Calculated properties

LiVOsGe in F-43m / r2SCAN / n(Ge 4p) per atom summed over filled states: 3.3 / germanium 4p band centre (filled states only, valence band top at zero): -3.92 eV
AgTe$_2$Se$_3$ in Immm, orthorhombic / r2SCAN+rVV10 / n(Se 4p) per atom summed over filled states: 4.4 / centroid of the occupied Se 4p PDOS (E$_F$ = 0): -3.44 eV
HfCrSe$_4$ in P2/m, monoclinic / r2SCAN+rVV10 / logarithmic volume derivative of the magnetic moment: 0.28 / K: 37.0 GPa
Cr$_2$CdK$_3$Cl$_9$ in P$\bar{3}$m1, trigonal / r2SCAN+U+rVV10 / magnetic moment at the Cr site: 3.52 μ_B
Sr$_5$Ba$_4$ in P6$_3$/mcm, hexagonal / r2SCAN / minimum Ba–Sr interatomic distance: 4.01 Å / first-neighbor distance r(Ba–Ba): 4.20 Å / first-neighbor distance r(Sr–Sr): 4.20 Å
InZnSr in C2/m, monoclinic / r2SCAN / elastic modulus c$_{44}$: 31.8 GPa / elastic modulus c$_{55}$: 21.9 GPa / elastic modulus c$_{66}$: 30.4 GPa / elastic modulus c$_{15}$: 0.7 GPa / elastic modulus c$_{25}$: 8.6 GPa / elastic modulus c$_{35}$: -5.0 GPa
SnCaP in P4/nmm, tetragonal / r2SCAN+rVV10 / E$_{form}$: -0.87 eV per atom
Sr4In2N in I41/amd / r2SCAN / reflectance dip wavelength: 520 nm / R at the reflectance dip: 44 %